DFT results

Calculations on hafnium substituting for magnesium (Hf_Mg) in MgO (lowest formation energy configuration for each q) with HSE (remark: not checked against measurements) yield a trace of the relaxation volume tensor for q = +1, EF at the VBM of 8.5 Å3 and a relaxation volume in charge state +1 with the Fermi level at the conduction band minimum of 18.9 Å3.
Calculations on BaAg2As2 (#139) (r²SCAN geometry) with r2SCAN + spin-orbit coupling yield a ballistic-limit conductance per cross-sectional area, current crossing the (001) plane of 0.245 ×10¹⁵ S/m², a ballistic-limit conductance per cross-sectional area, current crossing the (100) plane of 0.159 ×10¹⁵ S/m², a ballistic-limit conductance per cross-sectional area, current crossing the (110) plane of 0.169 ×10¹⁵ S/m², a ballistic-limit conductance per cross-sectional area, current crossing the (101) plane of 0.170 ×10¹⁵ S/m² and a ballistic-limit conductance per cross-sectional area, current crossing the (111) plane of 0.173 ×10¹⁵ S/m².
Calculations on an O vacancy with added N near the interface of amorphous Al2O3 on amorphous InGaZn4O7 (0.2 Å into the amorphous InGaZn4O7 from interface 2) with TASK (remark: one site in one model; a metastable level in HSE06; the glass itself may hold the carrier; the same calculation in HSE06 missed its lab check) yield a defect level (+2/+1) above EV of a-InGaZn4O7 of 1.57 eV, a defect level (+1/0) above EV of a-InGaZn4O7 of 0.00 eV and a defect level (0/-1) above EV of a-InGaZn4O7 of 0.74 eV.
Calculations on the reaction AlBr3* → Al vacancy + AlBr3(g) at a top Al atom (originally bonded to 3 F and 3 O) on fluorinated α-Al2O3(0001) with 10.2 F/nm² (restructured surface, 1.37 nm² supercell) with RPBE//r2SCAN+rVV10 (remark: not checked against measurements; a state may be metastable; the starting site has a lower form; the surface has many rebuilt forms, and lower ones may exist) yield an energy to desorb the etch product of 2.10 eV.
With DD-PBE0, we obtain for a single N-for-O substitution in an amorphous oxide with cation composition In:Ga:Zn = 1:1:2 (O site, pre-defect nearest-neighbor distances 1.93 Å (Zn), 2.01 Å (Zn), 2.08 Å (In), 2.11 Å (Zn)) (remark: a learned potential made the glass; not checked against measurements, and a related check on crystals missed; one site in one model) an O-vacancy filling reaction energy vs. ½N2 (q_empty = 0, q_filled = -1, EF at CBM, favorable below zero) of 1.00 eV and an O-vacancy filling reaction energy vs. ½N2 (q_empty = +2, q_filled = -1, EF at CBM, favorable below zero) of -0.72 eV.
Calculations on the reaction Ru(C6H6)(chd)* + O* → Ru(cyclo[CCHCHCHCHCH])(chd)* + OH* on Ru(0001) precovered with 5.0 O per nm² (1.59 nm² cell, chd: 1,3-cyclohexadiene) with rev-vdW-DF2 (remark: this method missed its lab check on clean surfaces' barriers; the barrier may be too high, as the path starts above the reactants' lowest state; a lower path, on which other bonds change too, may exist; the clean surface's cell may differ in width) yield a transition-state destabilization relative to the clean surface, both energies referenced to the gas (positive = less stable) of 0.92 eV.
Calculations on potassium diffusing interstitially in beta-Si3N4 (#176) (path: the lowest for long-range travel along one line, charge +1) with HSE (remark: not checked against measurements) yield a migration energy of 0.09 eV, a ΔVm (> 0 if the migration barrier rises under compression) of 0.1 Å3, a biaxial strain sensitivity of the activation energy for migration, (001) plane, tension positive of -14 meV/% and a strain derivative of the migration barrier for uniaxial stress along [100] (tensile strain positive) of -4 meV/%.
With harmonic transition-state theory on optB88-vdW//rev-vdW-DF2, we obtain for CCCHCHCHO* dissociation to CCCHCCHO* + H* at the (111) surface of copper (remark: the same calculation in rev-vdW-DF2 missed its lab check on barriers) a log₁₀ of the forward rate constant kf (s⁻¹) at 200 °C of 1.5, a log₁₀ of the forward rate constant kf (s⁻¹) at 300 °C of 3.4, a log₁₀ of the forward rate constant kf (s⁻¹) at 400 °C of 4.8 and a log10 kb (s⁻¹ per site, unit coverages) at 300 °C of 6.9.
With r2SCAN on r2SCAN+rVV10 geometries, we obtain for intact adsorbed EtSH on distorted cubic TaN(100) without adsorbates (0.65 nm⁻² coverage) (remark: the thin slab distorts; the surface is metastable, as it has a lower form) a Φ_(surface+adsorbate) of 2.83 eV.
Calculations on an O vacancy in amorphous In-Ga-Zn oxide (In:Ga:Zn = 3:2:1) (174-atom sample no. 2, Fermi level at the conduction band minimum, against ½O2) with HSE (remark: a learned potential made the glass; not checked against measurements; corrected for the glass's own relaxation) yield a formation energy at the most stable site in charge state +2 of 1.58 eV.
With CCSD(T)//ωB97X-D3(BJ), we obtain for the gas-phase dissociative ionization e⁻ + borazine → H5B3N3⁺ (SMILES [B]1NBNBN1) + H + 2 e⁻ (remark: not checked against measurements) a thermodynamic threshold energy at 0 K of 11.35 eV.
Calculations on 5-atom Al cluster on clean W2N(001) in the tetragonal β-Mo2N structure type (not reacted with the substrate) with r2SCAN+rVV10 (remark: this method missed its lab check; the program warned about an electronic state; the slab's magnetism may be an artefact; the surface is metastable, as it has a lower form) yield an energy of the heaped or upright form less the flat-lying form of 1.34 eV.
Calculations on HfO2 (polar orthorhombic, No. 29) doped with La on 6.25% of cation sites and F on 3.12% of anion sites (0 GPa, Hf30La2O62F2 quasirandom supercell, single configuration) with r2SCAN+rVV10 yield a volume per cation site of 33.97 Å3 and a mean polar shift of the anions from ideal fluorite positions of 0.276 Å.
Calculations on the O + Hf system (two neutral atoms in free space) (lowest state found, E(AB) − E(A) − E(B)) with scalar-relativistic r2SCAN (remark: not checked against measurements) yield a pair interaction energy at an interatomic distance of 0.5 Å of 842.9 eV, a pair interaction energy at an interatomic distance of 0.6 Å of 459.2 eV and a pair interaction energy at an interatomic distance of 0.7 Å of 253.5 eV.
Calculations on AlF3 + SiCl3 → AlF2 + SiCl3F (abstraction, gas phase) with PW6B95-D3(BJ)//ωB97X-D3(BJ) yield a ΔrH(298 K) of 2.4 kJ mol⁻¹.
Calculations on the reaction Hf(NMe2)4 → C8H23HfN4* + H* (by C-H scission; Hf(NMe2)4 = tetrakis(dimethylamido)hafnium) at a full inhibitor layer of 3-hexyne (bound by hexyne → C6H9* + H*; 2.6 per nm²), less one molecule per cell, on bare C54-TiSi2(001) (1.57 nm² cell, gas at 10 Pa) with transition-state theory on rev-vdW-DF2//r2SCAN+rVV10 (remark: not checked against measurements; assumes that the H is carried off; from a constrained structure, not a true saddle; the slab has a lower form; with estimated vibrations) yield a log10 of net reaction events per site per second at 150 °C, disregarding competing reactions of -2.3, a log10 of net reaction events per site per second at 250 °C, disregarding competing reactions of -3.2 and a log10 of net reaction events per site per second at 350 °C, disregarding competing reactions of -3.8.